## AlSiTe (R-3m), sheet, 1 layer
LDA results
ionization potential (IP): 5.00 eV

## CuAsSe2 (Pnma)
HSE06+D3(BJ) results
calculated largest energy gap near the Fermi level: 1.200 eV
calculated energy separation between the highest filled and lowest empty states: 1.200 eV

## Re2Mo3S10 (Cm), 2D sheet, 2-layer
r2SCAN+D3(BJ) results
electron affinity: 4.42 eV

## PtTeSe4 (C2/m), 2D sheet, 3-layer
rVV10 results
calculated energy band gap: 0.00 eV

## ordered SrGa1.5Al0.5 (P-6m2), Si atom occupying a Ga lattice site (SiGa) (site 2 of 3), 1 out of 12
BEEF-vdW results
electronic density of states near the Fermi level (within about 0.4 eV): 0.435 states/eV per atom

## TaSb (P213)
GGA-PBEsol results
incompressibility: 160 GPa

## CuTa4Te4Se4 (I-4m2), neutral B interstitial defect (B_i), 26-atom cell, μi = μi(pure element)
r2SCAN+D3(BJ)-ATM+SOC results
remark: doubtful: it includes the strain energy of another functional's geometry
energy of formation: 1.46 eV

## AgSbTe2 (C2/m), (010) face, 4.3-Å-thick slab
GAM results
calculated energy band gap: 0.90 eV
observed: bulk AgSbTe2 (rocksalt, Fm-3m): band gap 0.01 eV

## ordered Hf0.75Ti0.25Se2 (R-3m), 2D sheet, 2-layer
HSE06+D3 results
mean nearest-neighbour (NN) spacing: 2.606 angstrom
thickness between the outermost atoms: 9.614 angstrom
mean interlayer distance: 6.464 angstrom

## ZnNiAs (P4/nmm), (001) face, 16.6-Å-thick slab
LDA results
electronic density of states near the Fermi level (within about 0.2 eV): 0.529 states/eV per atom

## NbVO5 (Pnma), Zr substituting for V, 1 in 4
HSE results
remark: doubtful
net spin magnetisation per cell: 0.500 μB
largest atomic spin magnetic moment: 0.245 μB

## Bi2SnHg (Fm-3m), Al atom occupying a Sn lattice site (AlSn), 1 out of 8
GGA-PBEsol results
electronic density of states near the Fermi level (within about 0.4 eV): 0.605 states/eV per atom

## InSc (P4/mmm), Hf atom occupying a Sc lattice site (HfSc), 1 out of 16
HSE results
energy of substitution: 0.73 eV

## AuPd2Pt9 (P4/mmm)
SCAN+rVV10 results
electronic density of states near the Fermi level (within about 0.4 eV): 1.387 states/eV per atom

## rock-salt ThN, (001) face, 12.8-Å-thick slab
HISS results
electron work function: 1.80 eV
observed: ThN (Fm-3m): work function 3.1 eV

## Ir3Cr (Pm-3m), Ni atom occupying an Ir lattice site (NiIr), 16.7% Ni-doped
LDA results
electronic density of states near the Fermi level (within about 0.4 eV): 1.042 states/eV per atom
spin polarization around the Fermi energy: 33.77 %
net spin magnetisation per cell: 2.279 μB
largest atomic spin magnetic moment: 1.411 μB